Simulation summary

Compound	Space group	System	Theory	Result
Ni3PtCu12	Im-3m	-	DFT (PBEsol)	mean density of states in a window of roughly ±0.4 eV centred on E_F 0.675 states/eV per atom; E_mix (ref. PtCu3 and NiCu3, both Pm-3m) 6.552 meV atom⁻¹
HgTe	F-43m	I substituting for Te, 12.5% I	HSE06 hybrid DFT	computed energy of the lowest unoccupied state relative to the highest occupied state 0.000 eV
La2Zr3Zn2	-	(11-20) film, about 8 Å thick (on the ordered crystal's own axes)	HSE06 hybrid DFT	computed bandgap 0.00 eV
Ca1 La2 Mg5	C2/m	neutral magnesium vacancy (VMg) (next to 4 Ca and 8 Mg), cell size N_atoms = 32	r2SCAN meta-GGA	mean outward displacement of first-shell atoms from the defect site 0.000 angstrom; maximum host-atom displacement 0.205 angstrom